Cu2 Ir3 Y1 (P6/mmm, #191)
functional: r2SCAN meta-GGA
reflectivity for light of wavelength 450 nm: 57 %
reflectivity for light of wavelength 550 nm: 64 %
reflectivity for light of wavelength 633 nm: 69 %
reflectivity for light of wavelength 650 nm: 69 %

Y3RhGa3Si2 (P-62m)
functional: r2SCAN meta-GGA
reflectivity for light of wavelength 450 nm: 53 %
reflectivity for light of wavelength 550 nm: 47 %
reflectivity for light of wavelength 633 nm: 51 %
reflectivity for light of wavelength 650 nm: 53 %

Au1 Sn3 (I4/mmm, #139)
functional: r2SCAN meta-GGA
reflectivity for light of wavelength 450 nm: 84 %
reflectivity for light of wavelength 550 nm: 85 %
reflectivity for light of wavelength 633 nm: 84 %
reflectivity for light of wavelength 650 nm: 83 %

Al1 Mn1 O6 Sr2 (Fm-3m, #225)
functional: r2SCAN+U
reflectivity for light of wavelength 450 nm: 16 %
reflectivity for light of wavelength 550 nm: 11 %
reflectivity for light of wavelength 633 nm: 8 %
reflectivity for light of wavelength 650 nm: 8 %

Y2Cu2Sn (P4/mbm)
functional: r2SCAN meta-GGA
reflectivity for light of wavelength 450 nm: 48 %
reflectivity for light of wavelength 550 nm: 50 %
reflectivity for light of wavelength 633 nm: 50 %
reflectivity for light of wavelength 650 nm: 51 %

Cu1 Ru3 Sc2 (R-3m, #166)
functional: r2SCAN meta-GGA
reflectivity for light of wavelength 450 nm: 63 %
reflectivity for light of wavelength 550 nm: 65 %
reflectivity for light of wavelength 633 nm: 68 %
reflectivity for light of wavelength 650 nm: 68 %

Cu1 Ru5 Si4 (P4/mmm, #123)
functional: r2SCAN meta-GGA
reflectivity for light of wavelength 450 nm: 41 %
reflectivity for light of wavelength 550 nm: 42 %
reflectivity for light of wavelength 633 nm: 49 %
reflectivity for light of wavelength 650 nm: 50 %

La2Pd9Sn4 (P-3m1)
functional: r2SCAN meta-GGA
reflectivity for light of wavelength 450 nm: 38 %
reflectivity for light of wavelength 550 nm: 44 %
reflectivity for light of wavelength 633 nm: 60 %
reflectivity for light of wavelength 650 nm: 62 %